PET-MAD-S 1.6 (machine-learned potential) predicts that Al3GaPBi2Sb (space group Cm) has a polycrystalline shear wave velocity of 2.386 km/s and an elastic-constant Debye temperature TD of 259.6 K.
SevenNet-0 (machine-learned potential) gives ZnCdSi2Bi4 (space group I-4) a polycrystalline shear wave velocity of 0.936 km/s and an elastic-constant Debye temperature TD of 98.49 K.
PET-OMat-S (machine-learned potential) predicts that Hf4ZrTi2IrSi8 (space group Pm) has a polycrystalline shear wave velocity of 2.995 km/s and an elastic-constant Debye temperature TD of 392.5 K.
GFN1-xTB (tight binding) predicts that Si4SnGe3 (space group P-43m) has a polycrystalline shear wave velocity of 2.961 km/s and an elastic-constant Debye temperature TD of 341.8 K.
PBEsol gives SrCa3Zn2N4 (space group Amm2) a polycrystalline shear wave velocity of 3.314 km/s and an elastic-constant Debye temperature TD of 431.4 K.
GFN1-xTB (tight binding) predicts that Al3GaAs4 (space group P-43m) has a polycrystalline shear wave velocity of 2.591 km/s and an elastic-constant Debye temperature TD of 306.9 K.
MACE-MPA-0 (machine-learned potential) gives HfZrNbGeO8 (space group P222) a polycrystalline shear wave velocity of 3.450 km/s and an elastic-constant Debye temperature TD of 520.3 K.
SevenNet-l3i5 (machine-learned potential) gives SnGeSi4O12 (space group C2) a polycrystalline shear wave velocity of 2.965 km/s and an elastic-constant Debye temperature TD of 401.2 K.
PET-MAD-S 1.6 (machine-learned potential) predicts that InAl3P2Sb2 (space group Pmm2) has a polycrystalline shear wave velocity of 2.797 km/s and an elastic-constant Debye temperature TD of 313.4 K.
PBEsol predicts that SrBaPbF6 (space group P3m1) has a polycrystalline shear wave velocity of 2.151 km/s and an elastic-constant Debye temperature TD of 276.9 K.
SevenNet-0 (machine-learned potential) predicts that Cs4GaB3Se12 (space group P1) has a polycrystalline shear wave velocity of 0.911 km/s and an elastic-constant Debye temperature TD of 95.61 K.
MACE-MPA-0 (machine-learned potential) predicts that Co3Au (space group Pm-3m) has a polycrystalline shear wave velocity of 2.616 km/s and an elastic-constant Debye temperature TD of 373.0 K.
LDA gives Sc4AsP3 (space group Pm-3m) a polycrystalline shear wave velocity of 4.144 km/s and an elastic-constant Debye temperature TD of 521.4 K.
PET-MAD-S 1.6 (machine-learned potential) predicts that Cd10SeSTe8 (space group Cm) has a polycrystalline shear wave velocity of 1.506 km/s and an elastic-constant Debye temperature TD of 156.5 K.
PET-MAD-S 1.6 (machine-learned potential) gives SnSi3GeC3 (space group Cm) a polycrystalline shear wave velocity of 4.572 km/s and an elastic-constant Debye temperature TD of 623.7 K.
PBEsol predicts that Mg3Si2GeN3P3 (space group P31m) has a polycrystalline shear wave velocity of 3.834 km/s and an elastic-constant Debye temperature TD of 504.8 K.
PET-MAD-S 1.6 (machine-learned potential) predicts that K6Au2Si3Ge5 (space group Pm) has a polycrystalline shear wave velocity of 1.790 km/s and an elastic-constant Debye temperature TD of 191.2 K.
MACE-MPA-0+D3(BJ) (machine-learned potential) gives KNa5Sb2O8 (space group P2) a polycrystalline shear wave velocity of 3.024 km/s and an elastic-constant Debye temperature TD of 427.3 K.
SevenNet-l3i5 (machine-learned potential) predicts that KRb3Ta4O12 (space group Cm) has a polycrystalline shear wave velocity of 2.103 km/s and an elastic-constant Debye temperature TD of 272.4 K.
PBEsol gives Ca2AgZn (space group Amm2) a polycrystalline shear wave velocity of 1.977 km/s and an elastic-constant Debye temperature TD of 223.0 K.
PET-OMat-S (machine-learned potential) gives Cd2Zn8Te3S3Se4 (space group Pm) a polycrystalline shear wave velocity of 2.130 km/s and an elastic-constant Debye temperature TD of 241.1 K.
PET-MAD-S 1.6 (machine-learned potential) gives Ta2Nb2PN3 (space group C2) a polycrystalline shear wave velocity of 4.039 km/s and an elastic-constant Debye temperature TD of 579.6 K.
PBE gives Ru4AlGe3 (space group Im-3m) a polycrystalline shear wave velocity of 2.826 km/s and an elastic-constant Debye temperature TD of 393.8 K.
SevenNet-l3i5 (machine-learned potential) predicts that Sc2YInO6 (space group R3) has a polycrystalline shear wave velocity of 3.599 km/s and an elastic-constant Debye temperature TD of 510.8 K.
PBE gives Mg8SiGe3 (space group Pm-3m) a polycrystalline shear wave velocity of 3.960 km/s and an elastic-constant Debye temperature TD of 464.2 K.
PBEsol gives Ta2N2SeS (space group P4mm) a polycrystalline shear wave velocity of 2.434 km/s and an elastic-constant Debye temperature TD of 346.1 K.
SevenNet-0 (machine-learned potential) gives Na3LiH8O4Cl4 (space group C2/m) a polycrystalline shear wave velocity of 2.439 km/s and an elastic-constant Debye temperature TD of 338.0 K.
PBEsol predicts that Y2GeSiO7 (space group Cm) has a polycrystalline shear wave velocity of 3.440 km/s and an elastic-constant Debye temperature TD of 482.6 K.
LDA predicts that Mg4CdO5 (space group Immm) has a polycrystalline shear wave velocity of 4.635 km/s and an elastic-constant Debye temperature TD of 713.9 K.
MACE-MPA-0 (machine-learned potential) gives Ga3AsP2O12 (space group C2) a polycrystalline shear wave velocity of 2.738 km/s and an elastic-constant Debye temperature TD of 370.3 K.
PET-OMat-S (machine-learned potential) predicts that Sc5InY2N8 (space group Pm) has a polycrystalline shear wave velocity of 4.824 km/s and an elastic-constant Debye temperature TD of 684.4 K.
PBEsol gives LaThRu6B4 (space group P6/mmm) a polycrystalline shear wave velocity of 3.137 km/s and an elastic-constant Debye temperature TD of 441.2 K.